RPBE-D3//r²SCAN+rVV10 predicts that CH3F adsorbed on bare α-Al2O3(0001) (coverage 0.73 per nm², intact) (remark: not checked against measurements) has an adsorption energy (negative if bound) of -0.82 eV.
PBE0-D3(BJ)/SMD//B3LYP-D4 gives the aqueous cleavage of the Si-N bond of Si(OH)3-NHSiH3 (a cluster model of silicon nitride) by F⁻ (3 further explicit waters, etchant at 1 mol/L, associative path) (remark: this method missed its lab check) a complexation free energy at 25 °C (reactant complex minus separated reactants) of 7.5 kJ/mol, a free energy of the Si–F bond-forming transition state TS1 relative to the isolated reactants at 25 °C of 47.1 kJ/mol, a Gibbs free energy at 25 °C of adduct intermediate Int1 referenced to the infinitely separated reactants of 32.3 kJ/mol, a ΔG(separated reactants → TS2) at 25 °C (H transfer) of 60.4 kJ/mol, a ΔG(separated reactants → adduct Int2) at 25 °C of 58.3 kJ/mol and a ΔG(separated reactants → adduct IM3) at 25 °C of 43.5 kJ/mol.